First-principles data

Formula & Symmetry & Method & Magnetic anisotropy constant K [MJ/m³] & E$_{MCA}$ [meV per magnetic atom] \\
\hline
orthorhombic CuRhNi$_{14}$ & Amm2, No. 38 & r2SCAN with spin–orbit coupling & 0.026 & 0.0018 \\
hexagonal ZnMn$_6$P$_4$ & P-6m2, No. 187 & r2SCAN with spin–orbit coupling & 0.24 & 0.036 \\